Simulation summary

Cu2O(100) surface bearing 5.6 bridging OH groups per nm², representing the native oxide of copper, reaction OH* + BuPO3H2 → O2P(OH)Bu* + H2O (BuPO3H2 = butylphosphonic acid), supercell area of 1.43 nm² / r²SCAN+rVV10 / final-state (FS) bond length of the new Cu–O bond 1.89 angstrom